Simulation summary

formula  space group  system  method  result
HMnNiO3  Cmc21  neutral Li interstitial, 24-atom cell, from the pure elements  r2SCAN  formation energy -0.30 eV
bcc gold  -  substitutional Cr, Cr doping level: 12.5%  HSE06  DOS near E_F (about ±0.4 eV) 0.264 states/eV per atom; spin polarisation of the electronic states near the Fermi level 14.22 %; net spin magnetic moment per cell 4.425 μB; largest local spin magnetic moment μ_spin 4.185 μB
ZrV₂Ga₄  #139  -  PET-OMat-S (machine-learned potential)  compression modulus 123 GPa
ScPt₂Zn₂Ga₂(0001) surface  #166  t_film = 6.9 Å  HSE06  DOS near E_F (about ±0.2 eV) 0.405 states/eV per atom